Calculated properties

Compound  Space group  System  Method  Remark  Result
rutile hafnium dioxide  -  Tm(Hf) center  r2SCAN with HSE06 band edges  further charges may be stable; 4f levels left out  transition level above valence band (0/-1) 0.57 eV; transition level below conduction band (0/-1) 5.06 eV
barium yttrium scandium sulfide (Ba₃YScS₆)  R-3c  (12-32) surface plane, outermost layer YS (out of Y₂S₃), subsurface S, from the bulk band edges  HSE06 hybrid DFT  -  ionization potential 5.34 eV
PuPS₄  P-1  -  r2SCAN+rVV10  -  sizes of spin moments (with spin-orbit coupling, Pu) 4.56 μB; net spin moment (with spin-orbit coupling) 4.85 μB per formula unit
InSiTe₃  C2/m  Vac(In) center  HSE06 hybrid DFT  further charges may be stable  transition level above valence band (+2/+1) 0.17 eV; transition level below conduction band (+2/+1) 0.93 eV; transition level above valence band (+1/-2) 0.61 eV; transition level below conduction band (+1/-2) 0.48 eV; transition level above valence band (-2/-3) 0.71 eV; transition level below conduction band (-2/-3) 0.39 eV
Bi₂Ge₃O₉  P6₃/m  Sn(Bi) center, in the growth environment that most promotes this defect  r2SCAN with HSE06 band edges  -  formation energy with Fermi level at valence band top (charge +1) -0.14 eV; formation energy with Fermi level at valence band top (charge 0) 1.75 eV; formation energy with Fermi level at valence band top (charge -1) 3.99 eV
Co-Ni compound CoNi₄  R-3m  (0001) surface plane, outermost layer Ni, subsurface Ni and Co  r2SCAN meta-GGA  -  tensile surface stress averaged over directions 2.3 N/m
ordered Ga₀.₇₅Al₀.₂₅Sb  P-43m  Sbᵢ center  HSE06 hybrid DFT  -  transition level above valence band (+1/0) 0.59 eV; transition level below conduction band (+1/0) 0.47 eV; transition level above valence band (0/-1) 0.73 eV; transition level below conduction band (0/-1) 0.34 eV
ZrNb2C3  Immm  (001) surface, ending in half a plane of ZrC over NbC  r2SCAN meta-GGA  -  surface energy 2.36 J/m2
BaB₂S₄  R-3c  (0001) surface plane, outermost layer Ba, subsurface 3 S  r2SCAN+rVV10  -  filled surface states above valence top 0.62 eV; tensile surface stress averaged over directions -0.7 N/m
In₂V₀.₂₅Ti₀.₇₅O₅  Pnma  random solid solution  r2SCAN+U  -  volume 11.9 Å³/atom
indium(III) phosphide  -  S(P)-Cd(In) associate  HSE06 hybrid DFT  -  net spin moment (charge 0) 0 μB
gadolinium copper oxide (GdCuO₂)  P6₃/mmc  (10-12) surface plane, outermost layer half a plane of O, subsurface half a plane of O and CuO  r2SCAN meta-GGA  -  theoretical gap at face 2.38 eV
AgMoO₂(PO₄)  P2₁/c  Vac(Ag) center, 4e site at (0.08, 0.21, 0.13), most favorable growth conditions for the defect  r2SCAN with HSE06 band edges  further charges may be stable  formation energy with Fermi level at valence band top (charge 0) 1.26 eV; formation energy with Fermi level at valence band top (charge -1) 2.13 eV
SrAgSF  P4/nmm  (102) surface plane, outermost layer AgF, subsurface S, from the bulk band edges  HSE06 hybrid DFT  -  electron affinity 2.76 eV
Ag₂HgGeTeS₃  Cm  Vac(Te) center, in the growth environment that most promotes this defect  r2SCAN+rVV10 with HSE06 band edges  -  formation energy with Fermi level at valence band top (charge +2) 0.99 eV; formation energy with Fermi level at valence band top (charge 0) 0.99 eV; formation energy with Fermi level at valence band top (charge -2) 2.38 eV
Nb₁.₈₇₅Mo₀.₁₂₅O₅  C2/c  random solid solution  HSE06 hybrid DFT  -  theoretical band gap 2.01 eV
Cu₂CdSiS₄  I-42m  (105) surface plane, outermost layer Cu, subsurface S and Cd, from the bulk band edges  r2SCAN meta-GGA  -  electron affinity 3.81 eV
Y₃Si₂O₈Cl  Pnma  (010) surface plane, outermost layer half a plane of YCl, subsurface O, from the bulk band edges  HSE06 hybrid DFT  -  ionization potential 7.10 eV
triclinic tungstic oxide  P-1  Mo(W) center, Wyckoff site 2i, x = 0.26, y = 0.03, z = 0.78  r2SCAN with HSE06 band edges  Its formation energy is below zero at every Fermi level, so either the crystal takes up this defect in bulk, or a competing phase that would limit it isn't listed  unpaired electrons (charge +3) 1; unpaired electrons (charge +2) 0.00; unpaired electrons (charge 0) 0.00
MgGeN2  I-42d  interstitial Ge  HSE06 hybrid DFT  further charges may be stable  transition level above valence band (+1/0) 3.31 eV; transition level below conduction band (+1/0) 0.65 eV
Cu₂CdSnSe₂S₂  C2  S(Se) center, in the growth environment that most promotes this defect  r2SCAN with HSE06 band edges  -  formation energy with Fermi level at valence band top (charge 0) 0.05 eV; formation energy with Fermi level at valence band top (charge -1) 1.71 eV
Ca₄GeP₄  P4₂/nmc  C(P) center  r2SCAN with HSE06 band edges  further charges may be stable  zero phonon line (hole capture at charge -1) 0.64 eV; relaxation energy (hole capture at charge -1) 0.34 eV; mean phonon energy (hole capture at charge -1) 15 meV; lower bound on the Huang Rhys factor (hole capture at charge -1) 23.1; classical barrier to nonradiative capture (hole capture at charge -1) 0.07 eV
barium palladium antimonide (BaPdSb)  P-6m2  (10-10) surface plane, outermost layer half a plane of Ba, subsurface Pd  r2SCAN+rVV10  -  work function 2.33 eV
Cr₀.₇₅Ru₀.₂₅O₂  P4₂/mnm  random solid solution  r2SCAN+U  -  mixing energy -0.8 meV/atom; interaction parameter -0.012 eV per shared site; net spin moment 0.57 μB/atom; density 5.41 g/cm³; volume above Vegard's law 1.2 %
AgInGeTe₄  I-4  Sb(Ge) center, in the growth environment that most promotes this defect  r2SCAN+rVV10 with HSE06 band edges  further charges may be stable  formation energy with Fermi level at valence band top (charge +1) 0.25 eV; formation energy with Fermi level at valence band top (charge 0) 0.99 eV
Ba₃SrZn₂W₂O₁₂  R3m  Vac(W) center, site 3a: 0 0 0.87  r2SCAN with HSE06 band edges  -  transition level above valence band (-2/-6) 2.47 eV; transition level below conduction band (-2/-6) 2.02 eV
barium zinc antimonide (BaZn₂Sb₂)  Pnma  (001) surface plane, outermost layer Sb, subsurface Zn  r2SCAN+rVV10  -  tensile surface stress averaged over directions 0.9 N/m
mullite-type Bi₂Al₄O₉  -  Sn(Bi) center  r2SCAN with HSE06 band edges  -  emission width at 300 K (hole capture at charge -1) 0.58 eV
GeAsSe  Pnna  N(Se) center  HSE06 hybrid DFT  -  zero phonon line (electron capture at charge 0) 1.43 eV; relaxation energy (electron capture at charge 0) 0.37 eV; mean phonon energy (electron capture at charge 0) 34 meV; lower bound on the Huang Rhys factor (electron capture at charge 0) 11.0; classical barrier to nonradiative capture (electron capture at charge 0) 0.76 eV; emission peak if radiative (electron capture at charge 0) 1.06 eV
cristobalite-type boron arsenate  -  (112) surface plane, outermost layer O, subsurface 2 O and, on the other side, outermost layer O, subsurface BAs  r2SCAN meta-GGA  -  mean surface energy 0.77 J/m²; filled surface states above valence top 1.47 eV; mean tensile surface stress averaged over directions -0.1 N/m
LuTiSi  P4/nmm  (001) surface, ending in Lu over Si  r2SCAN meta-GGA  -  work function 2.88 eV
calcium zirconium oxide (Ca₂Zr₃O₈)  C2/m  (100) surface plane, outermost layer Ca, subsurface 2 O  r2SCAN meta-GGA  -  outer atoms move out from slab middle (Ca) -0.44 Å